compound & symmetry & case & theory & surface energy per unit area [J/m2] \\
\hline
triclinic Na$_{2}$Ir(OH)$_{6}$ & P$\bar{1}$ & (0 0 1)-oriented surface, terminated by OH over Na & r2SCAN+rVV10 & 0.4 \\
La3InTe6 & Cmc21 & (110) surface, ending in Te over La, Te, Te, La, Te, In and LaTe & r2SCAN+rVV10 & 0.5 \\
monoclinic Zn(BF$_{4}$)$_{2}$ & C2/c & (0 1 0)-oriented surface, terminated by 2 F over 2 B (out of B$_{2}$F$_{4}$), 4 F (out of B$_{2}$F$_{4}$), 2 F and Zn & r2SCAN+rVV10 & 0.2 \\
AlMnLa3S7(10-10) surface & P63, No. 173 & outermost layer S, subsurface S and La & r²SCAN & 0.8 \\
In4Se3S2 & C2/m & (31-2) surface, ending in S over In4Se3 & r2SCAN+rVV10 & 0.5 \\
monoclinic LiCeP$_{4}$O$_{12}$ & C2/c & (2 0 $\bar{1}$)-oriented surface, terminated by O over O and P & r2SCAN+U & 0.8 \\
Ba3CaSb2O9 & C2/c & (100) surface, ending in half a plane of O over half a plane of O and O & r²SCAN & 1.1 \\
orthorhombic V$_{5}$B$_{6}$ & Cmmm & (1 3 1)-oriented surface, terminated by B over V$_{2}$B$_{2}$ & r²SCAN & 3.2 \\
triclinic Cu$_{3}$Nb$_{2}$O$_{8}$ & P$\bar{1}$ & (1 2 $\bar{2}$)-oriented surface, terminated by CuO$_{3}$ over CuNb$_{2}$O$_{2}$ & r²SCAN & 1.0 \\
LiSbF6 & R-3 & (10-14) surface, ending in F over F & r²SCAN & 0.3 \\
tetragonal YPt$_{2}$Ge$_{2}$ & P4/nmm & (1 0 0)-oriented surface, terminated by YPt$_{2}$Ge$_{2}$ over YPt$_{2}$Ge$_{2}$ & r²SCAN & 1.1 \\
monoclinic Gd$_{3}$ONSe$_{2}$ & C2/m & (1 0 0)-oriented surface, terminated by Se over Gd & r²SCAN & 0.9 \\